1. 5L MoSe2 stack with AbA BcB CaC BcB AbA stacking, site letters run upward through the stack, cations lowercase and anions uppercase: rev-vdW-DF2 (remark: not checked against measurements) mean electrostatic potential at layer 2's atoms minus layer 1's (from the bottom) -43.5 mV, mean electrostatic potential at layer 3's atoms minus layer 2's (from the bottom) -52.1 mV, mean electrostatic potential at layer 4's atoms minus layer 3's (from the bottom) 52.1 mV, mean electrostatic potential at layer 5's atoms minus layer 4's (from the bottom) 43.5 mV